DFT results

compound, space group, functional, result
cubic Cu13CrGe3S16, No. 218, DFT-r2SCAN, site moments (Cr) 1.09 μB
monoclinic Sc5O5N, No. 12, DFT-r2SCAN, field gradient Vzz (N) 0.42 ×10²¹ V/m²; field gradient's asymmetry (N) 0.85; quadrupole coupling size (N) 0.209 MHz; highest NQR line (N) 0.201 MHz